r2SCAN meta-GGA predicts that cubic Ti$_3$PtN (Pm-3m) has a states at Fermi level with spin-orbit coupling of 0.50 per eV per atom and a cohesive energy with spin-orbit coupling of 6.12 eV/atom. r²SCAN+U predicts that trigonal NaAgPuI$_6$ (P312) has a sizes of spin moments (with spin-orbit coupling, Pu) of 4.18 μB. r2SCAN meta-GGA gives orthorhombic PdAu$_2$Ga$_6$ (Immm) an interband ε2 (3 eV) of 14 and an interband ε2 (5 eV) of 3.8. r²SCAN+rVV10 gives triclinic C$_{12}$H$_{15}$N$_5$O$_8$ (P-1) a formation energy of -0.54 eV/atom.